Computed values

## BaMg2Ir (space group Cmcm)
r²SCAN results
Mg quadrupolar coupling constant CQ (absolute value): 9.93 MHz
frequency of the uppermost Mg NQR line: 2.94 MHz

## Sr6Pd2Zn (space group P-31m)
r²SCAN results
Pd quadrupolar coupling constant CQ (absolute value): 2.29 MHz
frequency of the uppermost Pd NQR line: 0.686 MHz
EFG Vzz (Zn): -0.43 ×10²¹ V/m²
asymmetry parameter η of the Zn EFG tensor: 0.00
Zn quadrupolar coupling constant CQ (absolute value): 1.26 MHz
frequency of the uppermost Zn NQR line: 0.378 MHz

## TlPbBiCl6 (space group P-31c)
r²SCAN+rVV10 results
Bi quadrupolar coupling constant CQ (absolute value): 23.6 MHz
frequency of the uppermost Bi NQR line: 3.93 MHz
EFG Vzz (Cl): -7.63 ×10²¹ V/m²
asymmetry parameter η of the Cl EFG tensor: 0.92
Cl quadrupolar coupling constant CQ (absolute value): 15.1 MHz
frequency of the uppermost Cl NQR line: 8.54 MHz

## Rb8Au3OBr3 (space group R-3m)
r²SCAN+rVV10 results
Br quadrupolar coupling constant CQ (absolute value): 9.73 MHz
frequency of the uppermost Br NQR line: 4.89 MHz

## KAlH4P4O14 (space group P-1)
r²SCAN+rVV10 results
Al quadrupolar coupling constant CQ (absolute value): 2.05 MHz
frequency of the uppermost Al NQR line: 0.599 MHz

## LaNiBC (space group P4/nmm)
r²SCAN results
Ni quadrupolar coupling constant CQ (absolute value): 2.99 MHz
frequency of the uppermost Ni NQR line: 1.50 MHz
EFG Vzz (B): -1.78 ×10²¹ V/m²
asymmetry parameter η of the B EFG tensor: 0.00
B quadrupolar coupling constant CQ (absolute value): 1.74 MHz
frequency of the uppermost B NQR line: 0.872 MHz

## La3NiFeS7 (space group P63)
r²SCAN results
Ni quadrupolar coupling constant CQ (absolute value): 5.00 MHz
frequency of the uppermost Ni NQR line: 2.50 MHz
EFG Vzz (Fe): -0.26 ×10²¹ V/m²
asymmetry parameter η of the Fe EFG tensor: 0.00

## TaCrCo (space group Imma)
r²SCAN results
Cr quadrupolar coupling constant CQ (absolute value): 6.40 MHz
frequency of the uppermost Cr NQR line: 3.44 MHz
EFG Vzz (Co): 3.13 ×10²¹ V/m²
asymmetry parameter η of the Co EFG tensor: 0.88
Co quadrupolar coupling constant CQ (absolute value): 31.7 MHz
frequency of the uppermost Co NQR line: 6.24 MHz

## Ba2MgAl3Sn4 (space group P-4m2)
r²SCAN results
Mg quadrupolar coupling constant CQ (absolute value): 0.912 MHz
frequency of the uppermost Mg NQR line: 0.274 MHz

## Cs2Cu3ZnF12 (space group R-3m)
r²SCAN results
Cu quadrupolar coupling constant CQ (absolute value): 49.8 MHz
frequency of the uppermost Cu NQR line: 25.0 MHz
EFG Vzz (Zn): 0.47 ×10²¹ V/m²
asymmetry parameter η of the Zn EFG tensor: 0.46
Zn quadrupolar coupling constant CQ (absolute value): 1.39 MHz
frequency of the uppermost Zn NQR line: 0.402 MHz

## Nb3MoRu2 (space group Cmmm)
r²SCAN results
Ru quadrupolar coupling constant CQ (absolute value): 47.4 MHz
frequency of the uppermost Ru NQR line: 14.2 MHz

## NbAsSe5 (space group P21/m)
r²SCAN+rVV10 results
As quadrupolar coupling constant CQ (absolute value): 20.5 MHz
frequency of the uppermost As NQR line: 11.6 MHz

## Cs2AgCuCl4 (space group Fddd)
r²SCAN+rVV10 results
Cl quadrupolar coupling constant CQ (absolute value): 12.9 MHz
frequency of the uppermost Cl NQR line: 7.38 MHz

## InGa2AlO6 (space group C2/c)
r²SCAN results
Ga quadrupolar coupling constant CQ (absolute value): 19.4 MHz
frequency of the uppermost Ga NQR line: 9.86 MHz
EFG Vzz (Al): -2.44 ×10²¹ V/m²
asymmetry parameter η of the Al EFG tensor: 0.33
Al quadrupolar coupling constant CQ (absolute value): 8.64 MHz
frequency of the uppermost Al NQR line: 2.54 MHz

## ScZrAu2Ga2 (space group P-6m2)
r²SCAN results
Zr quadrupolar coupling constant CQ (absolute value): 9.50 MHz
frequency of the uppermost Zr NQR line: 2.85 MHz
EFG Vzz (Ga): 7.79 ×10²¹ V/m²
asymmetry parameter η of the Ga EFG tensor: 0.00
Ga quadrupolar coupling constant CQ (absolute value): 32.2 MHz
frequency of the uppermost Ga NQR line: 16.1 MHz

## La2Ni4BiSb3 (space group P-4m2)
r²SCAN results
Bi quadrupolar coupling constant CQ (absolute value): 498 MHz
frequency of the uppermost Bi NQR line: 83.0 MHz

## TlPbUCl6 (space group P-31c)
r²SCAN+U results
Cl quadrupolar coupling constant CQ (absolute value): 9.47 MHz
frequency of the uppermost Cl NQR line: 4.94 MHz

## GeS (space group Fddd)
r²SCAN results
S quadrupolar coupling constant CQ (absolute value): 1.84 MHz
frequency of the uppermost S NQR line: 1.06 MHz

## Zn4B6O13 (space group I-43m)
r²SCAN results
B quadrupolar coupling constant CQ (absolute value): 0.146 MHz
frequency of the uppermost B NQR line: 0.073 MHz

## Sc2MnGa5 (space group I4/mmm)
r²SCAN results
Mn quadrupolar coupling constant CQ (absolute value): 11.4 MHz
frequency of the uppermost Mn NQR line: 3.40 MHz

## La2Pt4GaAs3 (space group P-4m2)
r²SCAN results
Ga quadrupolar coupling constant CQ (absolute value): 23.9 MHz
frequency of the uppermost Ga NQR line: 12.0 MHz

## CrIr4CuGa2 (space group P4/mmm)
r²SCAN results
Cu quadrupolar coupling constant CQ (absolute value): 3.69 MHz
frequency of the uppermost Cu NQR line: 1.85 MHz

## CsV2WO8 (space group P-3m1)
r²SCAN+U results
V quadrupolar coupling constant CQ (absolute value): 2.32 MHz
frequency of the uppermost V NQR line: 0.498 MHz
EFG Vzz (W): 11.1 ×10²¹ V/m²
asymmetry parameter η of the W EFG tensor: 0.00

## CsNaMgTe2 (space group C2/m)
r²SCAN+rVV10 results
Na quadrupolar coupling constant CQ (absolute value): 0.552 MHz
frequency of the uppermost Na NQR line: 0.284 MHz
EFG Vzz (Mg): 0.42 ×10²¹ V/m²
asymmetry parameter η of the Mg EFG tensor: 0.16
Mg quadrupolar coupling constant CQ (absolute value): 2.01 MHz
frequency of the uppermost Mg NQR line: 0.600 MHz

## Mg3Ir2PdIn3 (space group P-62m)
r²SCAN results
Pd quadrupolar coupling constant CQ (absolute value): 8.33 MHz
frequency of the uppermost Pd NQR line: 2.50 MHz
EFG Vzz (In): 13.8 ×10²¹ V/m²
asymmetry parameter η of the In EFG tensor: 0.08
In quadrupolar coupling constant CQ (absolute value): 257 MHz
frequency of the uppermost In NQR line: 42.9 MHz

## Mg2Pd3In2 (space group R-3m)
r²SCAN results
In quadrupolar coupling constant CQ (absolute value): 225 MHz
frequency of the uppermost In NQR line: 37.5 MHz

## MnMo2F12 (space group P-1)
r²SCAN+U+rVV10 results
Mo quadrupolar coupling constant CQ (absolute value): 6.96 MHz
frequency of the uppermost Mo NQR line: 2.04 MHz

## LiInO2 (space group I41/amd)
r²SCAN results
In quadrupolar coupling constant CQ (absolute value): 23.5 MHz
frequency of the uppermost In NQR line: 3.91 MHz
EFG Vzz (O): -5.35 ×10²¹ V/m²
asymmetry parameter η of the O EFG tensor: 0.65
O quadrupolar coupling constant CQ (absolute value): 3.31 MHz
frequency of the uppermost O NQR line: 0.928 MHz

## CsRb2LaBr6 (space group P21/c)
r²SCAN+rVV10 results
Rb quadrupolar coupling constant CQ (absolute value): 8.51 MHz
frequency of the uppermost Rb NQR line: 4.45 MHz
EFG Vzz (La): 2.58 ×10²¹ V/m²
asymmetry parameter η of the La EFG tensor: 0.48
La quadrupolar coupling constant CQ (absolute value): 12.8 MHz
frequency of the uppermost La NQR line: 2.69 MHz

## MgF2·2H2O (space group C2/m)
r²SCAN+rVV10 results
O quadrupolar coupling constant CQ (absolute value): 9.17 MHz
frequency of the uppermost O NQR line: 2.55 MHz
EFG Vzz (H): 3.58 ×10²¹ V/m²
asymmetry parameter η of the H EFG tensor: 0.14
H quadrupolar coupling constant CQ (absolute value): 0.247 MHz
frequency of the uppermost H NQR line: 0.194 MHz

## Cs3Rb3VI8 (space group R-3m)
r²SCAN+U+rVV10 results
Rb quadrupolar coupling constant CQ (absolute value): 9.30 MHz
frequency of the uppermost Rb NQR line: 4.84 MHz
EFG Vzz (V): 0.024 ×10²¹ V/m²
asymmetry parameter η of the V EFG tensor: 0.00
V quadrupolar coupling constant CQ (absolute value): 0.030 MHz
frequency of the uppermost V NQR line: 0.006 MHz

## KVO2(SeO4)·H2O (space group P21/c)
r²SCAN results
V quadrupolar coupling constant CQ (absolute value): 10.4 MHz
frequency of the uppermost V NQR line: 2.05 MHz
EFG Vzz (Se): 4.77 ×10²¹ V/m²
asymmetry parameter η of the Se EFG tensor: 0.93